formula; symmetry; system; theory; remark; result
(La, Ti)-codoped HfO2 in the antipolar Pbca structure (12.5% and 6.25% cation substitution, respectively, with compensating vacancies at 3.12% of O sites); -; fully relaxed, single Hf26La4Ti2O62 SQS; DFT (LDA); "not checked against measurements; the polar phase is strongly distorted"; relative energy with respect to the ferroelectric Pca2_1 phase -16.1 meV per formula unit
Cu on Ru's site in amorphous Ru46W28N26; -; mean over sites; PBEsol on r2SCAN geometries; "not checked against measurements; a learned potential made the glass; only 2 sites gave a value"; energy of substitution with Cu and Ru chemical potentials taken from the bulk elements 0.51 eV
Pd3Ga7; #229; r2SCAN-relaxed structure; DFT-PBEsol; -; ρ₀λ figure of merit in the constant-mean-free-path approximation 17.3 ×10⁻¹⁶ Ω m²
the reaction Al(CH3CH(CH2)CH3)3* → Al(CH3CH(CH2)CH3)2* + CH3CH(CH2)CH3* on Al/Sc-terminated Al3Sc(111); -; -; optB88-vdW//rev-vdW-DF2; the same calculation in rev-vdW-DF2 missed its lab check; "activation energy from the adsorbed reactant 0.30 eV; transition-state energy relative to the gas-phase reactant -1.39 eV"